{"formula": "PtAg3", "case": "film with its surfaces parallel to the (010) planes, about 8 Å thick ({110} on the underlying cubic axes)", "xc": "BEEF-vdW", "remark": "doubtful", "density of states N(E) averaged over approximately E_F ± 0.2 eV [states/eV per atom]": 0.254}
{"formula": "Sc8Te11Se", "sg": "C2", "xc": "MACE-MPA-0 (machine-learned potential)", "formation enthalpy [eV per atom]": -1.3}
{"formula": "YNi2Al2", "sg": "I4/mmm", "case": "neutral Al-on-Ni antisite (4-fold site), 30-atom cell", "xc": "DFT-r2SCAN", "average outward relaxation of the first-neighbor shell around the defect [angstrom]": 0.149, "maximum atomic displacement in the host lattice [angstrom]": 0.165}
{"formula": "ScAlO3 perovskite", "sg": "Pnma", "case": "La substituting for Sc, 1 in 8", "xc": "DFT-PBEsol", "computed largest gap near E_F [eV]": 4.498, "computed ε(lowest unoccupied) − ε(highest occupied) [eV]": 4.498}
{"formula": "Fe2Co5Ge(1 0 0)", "sg": "Pbam", "case": "4.9 Å film", "xc": "DFT-HSE06", "density of states N(E) averaged over approximately E_F ± 0.2 eV [states/eV per atom]": 0.272, "degree of spin polarisation around E_F [%]": 1.91, "maximum site-projected spin moment [Bohr magnetons]": 3.342}
{"formula": "IrCo2Al4(0001)", "sg": "R-3m", "case": "6.5 Å film", "xc": "HSE12s", "density of states N(E) averaged over approximately E_F ± 0.2 eV [states/eV per atom]": 0.657}
{"formula": "TiAl8", "sg": "I4/mmm", "case": "(110) surface, 12.2 Å film", "xc": "PBEsol+DMFT", "max. long-lived d moment (PM state) [Bohr magnetons]": 0.195, "maximum instantaneous local moment of a d shell [Bohr magnetons]": 1.674, "ratio of the quasiparticle effective mass to the band mass": 1.073}
{"formula": "Mg5Pt3", "sg": "P-1", "case": "neutral Pt vacancy (8-fold site), 32-atom cell", "xc": "DFT-r2SCAN", "density of states N(E) averaged over approximately E_F ± 0.4 eV [states/eV per atom]": 0.332}
{"formula": "Be17Zr2", "sg": "R-3m", "case": "Y-for-Zr substitution, 1 in 4", "xc": "DFT-PBEsol", "density of states N(E) averaged over approximately E_F ± 0.4 eV [states/eV per atom]": 0.165}
{"formula": "Au8Ag3In2", "sg": "Cmmm", "case": "Ge-for-In substitution, 1 in 4", "xc": "DFT (LDA)", "density of states N(E) averaged over approximately E_F ± 0.4 eV [states/eV per atom]": 0.308}
{"formula": "SnGe", "sg": "R3m", "case": "neutral Sn vacancy (site 5 of 7), 42-atom cell", "xc": "DFT (LDA)", "density of states N(E) averaged over approximately E_F ± 0.4 eV [states/eV per atom]": 0.223}
{"formula": "MgCo4Ga3(11-20)", "sg": "R-3m", "case": "6.1 Å film", "xc": "DFT-PBEsol", "total magnetic moment per atom [μ_B/atom]": 0.2}
{"formula": "Heusler DyAg2In(1 1 0)", "case": "4.9 Å film", "xc": "TASK", "work function Φ [eV]": 2.9}
{"formula": "La2CuZn4Ga3", "sg": "C222", "case": "Ag-for-Zn substitution (site 3 of 3), 1 in 12", "xc": "AM05", "density of states N(E) averaged over approximately E_F ± 0.4 eV [states/eV per atom]": 0.457}
{"formula": "Y2HfZrZn12", "sg": "P-6m2", "xc": "DFT-HSE06", "computed energy gap [eV]": 0.0}
{"formula": "CaFePN", "sg": "P4/nmm", "case": "(100) surface, 5.4 Å film", "xc": "vdW-DF-cx", "remark": "doubtful: it includes the strain energy of another functional's geometry", "surface energy γ [J/m^2]": 2.2}